[r2SCAN+U shifted to the HSE06 gap] Fr₂LiCeI₆ [Fm-3m, No. 225]: refractive index at long wavelengths = 1.81, electronic permittivity = 3.28, refractive index at 589 nm = 1.85, Abbe number = 31, onset of direct absorption at 1 per μm = 4.56 eV, calculated onset above band gap = 0.50 eV
[r2SCAN shifted to the HSE06 gap] Sr₂BiAmO₆ [P2₁/c, No. 14]: refractive index at long wavelengths = 2.65, electronic permittivity = 7.05, refractive index at 589 nm = 2.92, birefringence at long wavelengths = 0.158, birefringence at 589 nm = 1.425, onset of direct absorption at 1 per μm = 1.71 eV
[r2SCAN+rVV10 shifted to the HSE06 gap] K₂SmHoTe₄ [P2/m, No. 10]: refractive index at long wavelengths = 2.51, electronic permittivity = 6.30, refractive index at 589 nm = 2.83, birefringence at long wavelengths = 0.182, birefringence at 589 nm = 0.338, onset of direct absorption at 1 per μm = 2.75 eV
[r2SCAN+rVV10 shifted to the HSE06 gap] HgAlCl₄ [P-1, No. 2]: refractive index at long wavelengths = 1.87, electronic permittivity = 3.48, refractive index at 589 nm = 1.92, birefringence at long wavelengths = 0.214, birefringence at 589 nm = 0.275, Abbe number = 19
[r2SCAN+rVV10 shifted to the HSE06 gap] Eu(H2PO4)2 [P1]: refractive index at long wavelengths = 1.60, electronic permittivity = 2.55, refractive index at 589 nm = 1.61, birefringence at long wavelengths = 0.045, birefringence at 589 nm = 0.046, Abbe number = 55
[r2SCAN+rVV10 shifted to the HSE06 gap] Rb₂AgHg₂Cl₈ [C2/m, No. 12]: refractive index at long wavelengths = 2.01, electronic permittivity = 4.02, refractive index at 589 nm = 1.73, birefringence at long wavelengths = 0.413, birefringence at 589 nm = 1.202, onset of direct absorption at 1 per μm = 1.68 eV
[r2SCAN shifted to the HSE06 gap] Na₂Mg₂WO₆ [C2/m, No. 12]: refractive index at long wavelengths = 1.87, electronic permittivity = 3.50, refractive index at 589 nm = 1.92, birefringence at long wavelengths = 0.100, birefringence at 589 nm = 0.111, Abbe number = 27
[r2SCAN shifted to the HSE06 gap] RbPbAsO4 [P21/m]: refractive index at long wavelengths = 1.79, electronic permittivity = 3.20, refractive index at 589 nm = 1.83, birefringence at long wavelengths = 0.040, birefringence at 589 nm = 0.047, Abbe number = 29
[r2SCAN shifted to the HSE06 gap] Na₂Al₂Si₃O₁₀·3H₂O [Cc, No. 9]: refractive index at long wavelengths = 1.49, electronic permittivity = 2.23, refractive index at 589 nm = 1.50, birefringence at long wavelengths = 0.008, birefringence at 589 nm = 0.008, Abbe number = 78 [experiment: Na2Al2Si3O10(H2O)3 (paranatrolite): refractive index = 1.479 (at 589 nm, least principal value)]
[r2SCAN shifted to the HSE06 gap] RaIr₄S₈ [C2/m, No. 12]: refractive index at long wavelengths = 3.34, electronic permittivity = 11.2, refractive index at 589 nm = 3.90, birefringence at long wavelengths = 0.161, birefringence at 589 nm = 0.308, onset of direct absorption at 1 per μm = 1.69 eV
[r2SCAN shifted to the HSE06 gap] PrBiCu₂O₂S₂ [P4mm, No. 99]: refractive index at long wavelengths = 2.78, electronic permittivity = 7.74, refractive index at 589 nm = 3.02, birefringence at long wavelengths = 0.082, birefringence at 589 nm = 0.130, onset of direct absorption at 1 per μm = 1.59 eV
[r2SCAN+U shifted to the HSE06 gap] BaFe(PO₄)F₂ [P2₁/c, No. 14]: refractive index at long wavelengths = 1.73, electronic permittivity = 3.00, refractive index at 589 nm = 1.77, birefringence at long wavelengths = 0.085, birefringence at 589 nm = 0.105, Abbe number = 28
[r2SCAN+rVV10 shifted to the HSE06 gap] C₁₃H₁₅NO₄Zn [P-1, No. 2]: refractive index at long wavelengths = 1.79, electronic permittivity = 3.22, refractive index at 589 nm = 1.87, birefringence at long wavelengths = 0.356, birefringence at 589 nm = 0.428, Abbe number = 12
[r2SCAN shifted to the HSE06 gap] K₂NpHfO₆ [Fm-3m, No. 225]: refractive index at long wavelengths = 2.07, electronic permittivity = 4.27, refractive index at 589 nm = 2.13, Abbe number = 21, onset of direct absorption at 1 per μm = 4.25 eV, calculated onset above band gap = 0.54 eV
[r2SCAN+rVV10 shifted to the HSE06 gap] K2NaCdBr5 [Cmc21]: refractive index at long wavelengths = 1.77, electronic permittivity = 3.12, refractive index at 589 nm = 1.80, birefringence at long wavelengths = 0.026, birefringence at 589 nm = 0.030, Abbe number = 28
[r2SCAN shifted to the HSE06 gap] CaCu3Sn4O12 [Im-3]: refractive index at long wavelengths = 2.03, electronic permittivity = 4.14, refractive index at 589 nm = 2.09, Abbe number = 24, onset of direct absorption at 1 per μm = 3.70 eV, calculated onset above band gap = 0.54 eV
[r2SCAN+rVV10 shifted to the HSE06 gap] K₂MgHf₂Se₆ [C2/m, No. 12]: refractive index at long wavelengths = 2.47, electronic permittivity = 6.12, refractive index at 589 nm = 2.74, birefringence at long wavelengths = 0.250, birefringence at 589 nm = 0.422, onset of direct absorption at 1 per μm = 2.76 eV
[r2SCAN shifted to the HSE06 gap] Fr₂LiGa₃F₁₂ [R-3m, No. 166]: refractive index at long wavelengths = 1.50, electronic permittivity = 2.24, refractive index at 589 nm = 1.50, birefringence at long wavelengths = 0.011, birefringence at 589 nm = 0.011, Abbe number = 94
[r2SCAN+U shifted to the HSE06 gap] CrZrO₄ [P2/c, No. 13]: refractive index at long wavelengths = 2.38, electronic permittivity = 5.68, refractive index at 589 nm = 2.55, birefringence at long wavelengths = 0.159, birefringence at 589 nm = 0.311, onset of direct absorption at 1 per μm = 2.32 eV
[r2SCAN shifted to the HSE06 gap] LaGaF [R-3m]: refractive index at long wavelengths = 3.73, electronic permittivity = 13.9, refractive index at 589 nm = 3.90, birefringence at long wavelengths = 0.117, birefringence at 589 nm = 2.202, onset of direct absorption at 1 per μm = 1.28 eV
[r2SCAN+U shifted to the HSE06 gap] FrMn(HSO₄)(SO₄)·2H₂O [P1, No. 1]: refractive index at long wavelengths = 1.56, electronic permittivity = 2.43, refractive index at 589 nm = 1.57, birefringence at long wavelengths = 0.026, birefringence at 589 nm = 0.026, Abbe number = 76
[r2SCAN+rVV10 shifted to the HSE06 gap] Cs₂PbZnBr₆ [Fm-3m, No. 225]: refractive index at long wavelengths = 2.03, electronic permittivity = 4.12, refractive index at 589 nm = 2.13, Abbe number = 12, onset of direct absorption at 1 per μm = 3.43 eV, calculated onset above band gap = 0.85 eV
[r2SCAN+rVV10 shifted to the HSE06 gap] CsBiSeS [R3m, No. 160]: refractive index at long wavelengths = 2.83, electronic permittivity = 8.01, refractive index at 589 nm = 3.24, birefringence at long wavelengths = 0.193, birefringence at 589 nm = 0.321, onset of direct absorption at 1 per μm = 2.46 eV
[r2SCAN shifted to the HSE06 gap] K₃Sr₂IrO₆ [C2/m, No. 12]: refractive index at long wavelengths = 2.07, electronic permittivity = 4.27, refractive index at 589 nm = 1.74, birefringence at long wavelengths = 0.210, birefringence at 589 nm = 0.834, onset of direct absorption at 1 per μm = 1.73 eV
[r2SCAN shifted to the HSE06 gap] Na₂Cr₂SnSe₆ [C2/m, No. 12]: refractive index at long wavelengths = 2.80, electronic permittivity = 7.86, refractive index at 589 nm = 3.68, birefringence at long wavelengths = 0.409, birefringence at 589 nm = 1.136, onset of direct absorption at 1 per μm = 2.04 eV
[r2SCAN+rVV10 shifted to the HSE06 gap] CuF₃ (copper(III) fluoride) [C2/m, No. 12]: refractive index at long wavelengths = 1.77, electronic permittivity = 3.12, refractive index at 589 nm = 1.83, birefringence at long wavelengths = 0.123, birefringence at 589 nm = 0.141, Abbe number = 16
[r2SCAN+U shifted to the HSE06 gap] LiLa2Fe2Po2O12 [P3]: refractive index at long wavelengths = 2.22, electronic permittivity = 4.91, refractive index at 589 nm = 2.31, birefringence at long wavelengths = 0.112, birefringence at 589 nm = 0.153, onset of direct absorption at 1 per μm = 1.33 eV
[r2SCAN shifted to the HSE06 gap + SOC] spinel MgSc₂Te₄: refractive index at long wavelengths = 2.87, electronic permittivity = 8.25, refractive index at 589 nm = 3.63, onset of direct absorption at 1 per μm = 1.57 eV, calculated onset above band gap = 0.73 eV, onset of direct absorption at 10 per μm = 2.09 eV
[r2SCAN shifted to the HSE06 gap] Gd3Si2O6Cl5 [C2/m]: refractive index at long wavelengths = 1.69, electronic permittivity = 2.87, refractive index at 589 nm = 1.71, birefringence at long wavelengths = 0.040, birefringence at 589 nm = 0.044, Abbe number = 57
[r2SCAN+rVV10 shifted to the HSE06 gap] Cs3KZn2Br8 [P-3m1]: refractive index at long wavelengths = 1.70, electronic permittivity = 2.89, refractive index at 589 nm = 1.73, birefringence at long wavelengths = 0.036, birefringence at 589 nm = 0.039, Abbe number = 35
[r2SCAN+rVV10 shifted to the HSE06 gap] SrCu₂SnSe₄ (copper strontium tin selenide) [I222, No. 23]: refractive index at long wavelengths = 2.75, electronic permittivity = 7.56, refractive index at 589 nm = 3.20, birefringence at long wavelengths = 0.270, birefringence at 589 nm = 0.438, onset of direct absorption at 1 per μm = 1.72 eV
[r2SCAN shifted to the HSE06 gap] CsErP4O12 [P21/c]: refractive index at long wavelengths = 1.63, electronic permittivity = 2.67, refractive index at 589 nm = 1.65, birefringence at long wavelengths = 0.007, birefringence at 589 nm = 0.007, Abbe number = 80